First-principles data

Crystal; System; Functional; Remark; Initial-state Ga 1s binding-energy shift (relative to its element's mean in the defect-free film) [eV]; Initial-state Ga 1s binding-energy shift (relative to the same atom without the defect) [eV]
amorphous InGaZnO4; "Ga atom (bonded to 6 O; 2.68 Å from the defect) at interstitial H (charge +1; as a hydroxyl; nearest metals Zn at 2.2 Å, In at 2.6 Å, Ga at 2.7 Å, In at 2.8 Å and Ga at 2.9 Å)"; r²SCAN; "not checked against measurements; a learned potential made the glass; without the cell's charged background, about 0.2 eV higher per unit of positive charge; with the core hole its sign may differ"; 0.08; 0.16
amorphous form of Ga2O3; "Ga atom (bonded to 5 O; 2.54 Å from the defect) at interstitial H (charge -1; as a hydroxyl; nearest metals Ga at 2.4 Å, Ga at 2.4 Å, Ga at 2.5 Å, Ga at 2.8 Å and Ga at 3.2 Å)"; r²SCAN; "not checked against measurements; a learned potential made the glass; metals trap two of the electrons, and in HSE06 such forms are almost never as stable as charge +1; includes a lasting rearrangement of the glass; without the cell's charged background, about 0.2 eV higher per unit of positive charge; with the core hole its sign may differ"; 0.46; 0.11
In-Ga-Zn oxide (amorphous, 1:3:2 metal atomic ratio); "Ga atom (bonded to 4 O; 3.64 Å from the defect) at interstitial H (charge +1; as a hydroxyl; nearest metals Ga at 2.3 Å, Zn at 2.4 Å, Zn at 2.7 Å, Zn at 2.7 Å and Ga at 3.2 Å)"; r²SCAN; "not checked against measurements; a learned potential made the glass; without the cell's charged background, about 0.2 eV higher per unit of positive charge; with the core hole its sign may differ"; 0.21; 0.13
a-In-Ga-O (cation ratio In:Ga = 1:5); "Ga atom (bonded to 4 O and 1 H; to 4 O without the defect; 1.99 Å from the defect) at an O vacancy holding two H (charge 0; as two H on metals; the missing O was bonded to 3 Ga; nearest metals Ga at 2.0 Å, Ga at 2.0 Å, Ga at 2.5 Å, Ga at 3.2 Å and Ga at 3.6 Å)"; r²SCAN; "not checked against measurements; a learned potential made the glass; with the core hole its sign may differ"; 0.29; 0.04
In-Ga-Zn oxide (amorphous, 3:2:1 metal atomic ratio); "Ga atom (bonded to 5 O; to 6 O without the defect; 2.37 Å from the defect) at an O vacancy (charge 0; the missing O was bonded to 2 In and 2 Ga; nearest metals In at 1.9 Å, Ga at 2.2 Å, In at 2.3 Å, Ga at 2.4 Å and In at 2.9 Å)"; r²SCAN; "not checked against measurements; a learned potential made the glass; with the core hole its sign may differ"; -0.25; 0.22
In-Ga-Zn oxide (amorphous, 3:1:2 metal atomic ratio); "Ga atom (bonded to 4 O; 3.09 Å from the defect) at interstitial H (charge -1; as a hydroxyl; nearest metals In at 2.6 Å, In at 2.6 Å, Ga at 2.7 Å, Zn at 2.8 Å and In at 3.1 Å)"; r²SCAN; "not checked against measurements; a learned potential made the glass; it may ionize in a larger cell; metals trap two of the electrons, and in HSE06 such forms are almost never as stable as charge +1; without the cell's charged background, about 0.2 eV higher per unit of positive charge; with the core hole its sign may differ"; -0.10; -0.13
In-Ga-Zn oxide (amorphous, 4:2:3 metal atomic ratio); "Ga atom (neighbours O at 1.84, 1.86 and 1.88 Å; H at 1.72 and 1.91 Å; nearest metal In at 3.02 Å; 1.72 Å from the defect) at an O vacancy holding two H (charge 0; as two H on metals; the missing O was bonded to 2 In and 2 Ga; nearest metals Ga at 1.7 Å, Ga at 2.2 Å, In at 2.4 Å, In at 2.4 Å and Zn at 3.6 Å)"; r²SCAN; "not checked against measurements; a learned potential made the glass; with the core hole its sign may differ"; 0.44; 0.30
a-In-Ga-O (cation ratio In:Ga = 1:1); "Ga atom (bonded to 6 O; 3.68 Å from the defect) at interstitial H (charge -1; as a hydroxyl; nearest metals In at 2.4 Å, In at 2.5 Å, Ga at 2.8 Å, In at 2.9 Å and In at 3.0 Å)"; r²SCAN; "not checked against measurements; a learned potential made the glass; it may ionize in a larger cell; metals trap two of the electrons, and in HSE06 such forms are almost never as stable as charge +1; includes a lasting rearrangement of the glass; without the cell's charged background, about 0.2 eV higher per unit of positive charge; with the core hole its sign may differ"; -0.10; -0.24